Computed values

| Crystal | System | Theory | d$_{min}$(Pd-Pd) in the cluster [Å] | Shortest interatomic distance to N in the surface [Å] | q$_B$(cluster) [e] | net Hirshfeld spin moment of the cluster [μ_B] | Adhesion energy from a single-point free-cluster reference at the supported geometry (positive if bound) [eV] |
|---|---|---|---|---|---|---|---|
| Pd4 cluster adsorbed on clean TiN(100) | most stable three-dimensional or standing geometry | r2SCAN+rVV10 | 2.58 | 2.02 | -0.91 | 0.0 | 6.87 |